tetragonal MnFePt₂Ni₁₂ (space group P4/mmm), V_{Ni}⁰ (next to 2 Fe, 8 Ni and 2 Pt), relative to the pure elements, supercell of 32 atoms
functional: r2SCAN
remark: doubtful: it includes the strain energy of another functional's geometry
formation energy: 1.4 eV

MgLa2Zn3Al4 (space group P-4m2), neutral Al vacancy (site 3 of 3), 30-atom cell, from the pure elements
functional: HSE06
remark: doubtful: it includes the strain energy of another functional's geometry
formation energy: 1.0 eV

PdAu3Ag5Sn3 (space group P3m1), neutral Pd vacancy, 48-atom cell, from the pure elements
functional: GAM
remark: doubtful: it includes the strain energy of another functional's geometry
formation energy: 1.3 eV

tetragonal Zr₂Ti₂GeSi (space group P4mm), Si_{Ge}⁰, relative to the pure elements, supercell of 24 atoms
functional: optB86b-vdW
remark: doubtful: it includes the strain energy of another functional's geometry
formation energy: 0.0 eV

rhombohedral Pb₂SnBr₆ (space group R-3m), V_{Sn}⁰, relative to the pure elements, supercell of 36 atoms
functional: rVV10
formation energy: 2.5 eV

monoclinic PdNi₂Se₂ (space group C2/m), V_{Pd}⁰ (site 1 of 3), relative to the pure elements, supercell of 40 atoms
functional: r2SCAN+rVV10
formation energy: 0.8 eV

tetragonal In₄AlSb₅ (space group I-4), V_{Al}⁰, relative to the pure elements, supercell of 40 atoms
functional: r2SCAN-L
remark: doubtful: it includes the strain energy of another functional's geometry
formation energy: 2.4 eV

orthorhombic Co₅Ge (space group Cmmm), Oᵢ⁰, Co-rich case, periodic cell with 36 atoms
functional: r2SCAN
formation energy: 0.7 eV

monoclinic HgZn₅Se₃Te₃ (space group Cm), V_{Se}⁰ (next to 2 Hg and 2 Zn), relative to the pure elements, supercell of 36 atoms
functional: PET-MAD-S 1.6 (machine-learned potential)
formation energy: 2.0 eV

tetragonal Sr₂MnFeO₆ (space group P4/mmm), V_{O}⁰ (next to 1 Fe and 1 Mn), relative to the pure elements, supercell of 40 atoms
functional: PBEsol
formation energy: 1.8 eV

tetragonal Be₂CdHgTe₄ (space group I-4), V_{Hg}⁰, relative to the pure elements, supercell of 40 atoms
functional: PBEsol
formation energy: 1.9 eV

hexagonal Cd₃SSe₂ (space group P6₃mc), Cdᵢ⁰, relative to the pure elements, supercell of 48 atoms
functional: PBEsol
remark: doubtful
formation energy: 1.7 eV

Y3AgAl3Ge2 (space group P31m), neutral Y vacancy, 27-atom cell, from the pure elements
functional: HSE06
remark: doubtful: it includes the strain energy of another functional's geometry
formation energy: 2.8 eV

trigonal CdHgSSe (space group P3m1), V_{Hg}⁰ (next to 3 S and 1 Se), relative to the pure elements, supercell of 36 atoms
functional: SevenNet-l3i5 (machine-learned potential)
formation energy: 1.7 eV

monoclinic In₄Al₃Sb₇ (space group Cm), Oᵢ⁰, relative to the pure elements, supercell of 42 atoms
functional: r2SCAN
formation energy: -2.1 eV

rhombohedral Na₂ScAgF₆ (space group R3), V_{Na}⁰ (site 2 of 2), relative to the pure elements, supercell of 30 atoms
functional: r2SCAN
formation energy: 4.9 eV

Ca3Ag2Zn (space group Cmmm), neutral Ag vacancy, 24-atom cell, from the pure elements
functional: r2SCAN
formation energy: 0.7 eV

triclinic Zr₂Pd₃Te₁₀ (space group P-1), V_{Te}⁰ (site 5 of 5), relative to the pure elements, supercell of 30 atoms
functional: rVV10
formation energy: 1.3 eV

Ca2AsH (space group Cmcm), neutral H vacancy, 32-atom cell, from the pure elements
functional: r2SCAN+D3(BJ)
formation energy: 1.4 eV

tetragonal TaTi₄C₅ (space group I4/m), V_{C}⁰ (next to 2 Ta and 4 Ti), relative to the pure elements, supercell of 30 atoms
functional: PBEsol
formation energy: 0.7 eV

triclinic HgGa₂Se₃Te (space group P1), V_{Ga}⁰ (site 2 of 2), relative to the pure elements, supercell of 35 atoms
functional: r2SCAN+D3(BJ)-ATM
remark: doubtful: it includes the strain energy of another functional's geometry
formation energy: 3.1 eV

monoclinic Sn₂BiSb₃Te₈ (space group Cm), Teᵢ⁰, relative to the pure elements, supercell of 42 atoms
functional: SevenNet-0 (machine-learned potential)
remark: doubtful: it includes the strain energy of another functional's geometry
formation energy: 1.1 eV

SrAl (space group Cmcm), neutral Al-on-Sr antisite, 32-atom cell, Al-rich
functional: r2SCAN+SOC
remark: doubtful: it includes the strain energy of another functional's geometry
formation energy: -0.2 eV

cubic MgIr₂In (space group Fm-3m), V_{In}⁰, relative to the pure elements, supercell of 32 atoms
functional: HSE06
remark: doubtful: it includes the strain energy of another functional's geometry
formation energy: 5.0 eV